DFT results

bare 4H-SiC(11-20), surface C atom (bonded to 3 Si, and to Ga of the adsorbate; level with the adsorbate-free surface's top heavy atom) beside reacted GaMe3 (split into C2H6Ga (on C) and CH3 (on Si)), coverage 0.93 per nm² / r2SCAN+rVV10 (remark: other products may be lower) / shortest bond length C-Si 1.82 Å / longest bond length C-Si 1.90 Å / bond length C-Ga (to the adsorbate) 2.01 Å